Simulation summary

Formula & Symmetry & Case & Functional & Remark & Result \\
\hline
polar orthorhombic (Pca21) Hf0.5Zr0.5O2 with Al on 3.12% of the cation sites and F on 1.56% of the anion sites & - & stress-free, one quasi-random Zr16Hf15AlO63F cell, uniform polarization reversal with the polar and spacer layers swapping roles & DFT (LDA) & not checked against measurements & energy offset of the reversed-polarization state from the starting state, without dopant migration 16.2 meV per formula unit; P$_s$ along c (ΔP/2) 53.1 μC/cm² \\
amorphous InGaZnO4 & - & O atom (bonded to 1 In, 1 Ga and 1 Zn; 2.92 Å from the defect) at an O vacancy (charge 0; the missing O was bonded to 1 In and 3 Zn; nearest metals In at 1.5 Å, Zn at 2.0 Å, Zn at 2.1 Å, Zn at 2.2 Å and Ga at 3.9 Å) & HSE06 on r2SCAN geometries & such values missed their lab check; a learned potential made the glass & C_Q(¹⁷O) 6.01 MHz \\
H loss from HCHO* to give HCO* and H* on the Si-terminated (10$\bar{1}$1) facet of hexagonal-phase MoSi$_2$ & - & - & RPBE//rev-vdW-DF2 & not checked against measurements & reaction energy relative to isolated adsorbed species, without coadsorbate interactions 0.47 eV \\
β-Si3N4(0001) with 6.0 OH and 6.0 NH per nm² & - & - & HSE06//r2SCAN+rVV10 & this level lies at the slab's back; the surface is metastable, as it has a lower form; a thin slab's edges, which may be those of its other face & conduction band edge energy on the absolute vacuum scale -2.17 eV \\
RuAl & Pm$\bar{3}$m & unsupported Ø 0.98 nm nanowire with [110] axial orientation, made, 24 atoms per repeat, as Al12Ru12 & DFT (r2SCAN) & magnetic here, unlike the bulk, perhaps spuriously & mean relative bond-length change Δd/d$_0$ on relaxing the ideal bulk-truncated structure -1.8 %; maximum internuclear distance across the wire 8.6 Å \\
otherwise clean Si(001)-2×1 with one Ga atom as the first atom's dimer partner & - & reaction H* + H* → H2(g) (recombinative desorption) at neighbouring atoms of two dimers in one row (Si-H and Si-H), 2.36 nm² cell & rev-vdW-DF2//r2SCAN+rVV10 & not checked against measurements; a bare dimer is flat rather than buckled in some state & ΔE$_{rxn}$ (separated products) 1.80 eV; reaction energy ΔE before by-product desorption, products adsorbed 1.96 eV \\
gaseous tBuBr⁻ & - & doublet, in loosely held pieces, anion of: tert-butyl bromide & ωB97X-D3(BJ) & - & zero-point energy correction 3.211 eV \\
amorphous MoO$_3$ with 4.1 OH/nm² (model of the native oxide on Mo) & - & reaction Mo(cht)(CO)3 → Mo(cht)(CO)2* + CO (Mo(cht)(CO)3 = tricarbonyl(cycloheptatriene)molybdenum), 1.46 nm² cell, gas at 10 Pa & transition-state theory on rev-vdW-DF2//r2SCAN+rVV10 & this method missed its lab check on sticking probabilities; an electron probably moves on adsorption; an upper limit; from a constrained structure, not a true saddle; one patch of a glass that a learned potential made; with estimated vibrations & Arrhenius activation energy of the surface reaction starting from the adsorbed state at 250 °C 0.46 eV; log10(k/s⁻¹) from the adsorbed state at 250 °C 7.6 \\
MoP & P$\bar{6}$m2 & free-standing (10$\bar{1}$0) slab, 0.84 nm thick,, 6 atomic layers, unlike faces with the top one P-terminated, with 9.7 N atoms/nm² adsorbed in an ordered layer on the top face & RPBE on rescaled r2SCAN geometries & - & N(E$_F$) per atom of the conductor 0.406 states/(eV atom) \\
Si-O bond breaking by NH$_2$O⁻(aq) in SiO$_2$ modeled as a SiF$_3$-OSi(OH)$_3$ cluster & - & 3 further explicit waters, etchant at 1 mol/L, associative path & ωB97M-V/SMD//B3LYP-D4 & this method missed its lab check & G$_{rel}$ of the product complex (25 °C, reference: infinitely separated reactants) -83.0 kJ mol⁻¹ \\
hydrogenated amorphous silicon carbide (SiC:H) with 42% H (modelled as Si40C44H60) & - & one HF molecule, at one cell's bottleneck, centred 1.34 Å from the nearest atom of the undisturbed glass, closest contact H to H 1.24 Å, at the transition state & r2SCAN+rVV10 & the glass is a bond-switching model & maximum guest harmonic frequency in the frozen-host approximation 3280 cm⁻¹; guest harm. vib. freq. (2nd highest, glass fixed) 610 cm⁻¹; 3rd highest harmonic frequency of the guest (host atoms fixed) 580 cm⁻¹; 4th highest harmonic eigenfrequency of the guest with the glass immobilised 260 cm⁻¹; 5th highest harmonic eigenfrequency of the guest with the glass immobilised 200 cm⁻¹ \\
the gas-phase dissociative ionization e⁻ + Mo(C2H4)(CO)5 → Mo(CO)5 + C2H4⁺ + 2 e⁻ & - & - & PBE0-D3(BJ)//ωB97X-D3(BJ) & not checked against measurements & 0 K thermochemical limit for the reaction 11.40 eV \\
Ta$_3$N$_5$ glass & - & reaction Ta-N + HF → Ta-F + H-N of one molecule with one Ta-N bond, at one 2.16 Å bond picked as typical, with the attacked Ta bonded to 7 N, and the leaving N to 4 Ta at angles of 101°, 102° and 138° to the bond & r2SCAN+rVV10 & this method missed its lab check on reaction energies; a learned potential made the glass; other bonds change too; the search is unsure in glasses with a metal; the molecule falls apart with no barrier; the search may have missed a lower form & reaction energy ΔE referenced to the isolated molecule and the bare glass, negative if favorable 0.45 eV \\
C at the Σ5 symmetric tilt grain boundary on the (310) plane with [001] tilt axis in fcc Cu & - & one solute atom per 0.81 nm² & DFT (r2SCAN) & only its sign was checked against measurements & Rice-Wang embrittlement energy per solute atom, signed negative for embrittlers and positive for cohesion enhancers, solute at its lowest-energy site on either fracture surface 0.02 eV; change in work of separation per area, solute in the most favourable surface site on either side of the fracture 0.00 J/m² \\
tetragonal (P42/nmc) Hf0.5Zr0.5O2 with Sc on 6.25% of the cation sites and compensating vacancies on 1.56% of the O sites & - & clamped to the polar phase's (111) plane at -1% biaxial strain, in its own lowest orientation, one quasi-random Hf15Zr15Sc2O63 cell & DFT-PBEsol & not checked against measurements & orientationally averaged ε$_∞$ 5.33 \\
O interstitial in amorphous In-Ga-Zn-O (In:Ga:Zn = 5:1:3) & - & at a site where it rests at charge 0 as a peroxide ion, with O bonded to Ga at 1.87 Å, In at 2.20 Å, and O bonded to Zn at 1.98 Å, Zn at 2.07 Å & hybrid DFT (HSE06) & a learned potential made the glass; not checked against measurements, and a related check on crystals missed; the RPA puts such levels lower in energy; one site in one model & (0/2-) charge transition level below the CBM 0.51 eV \\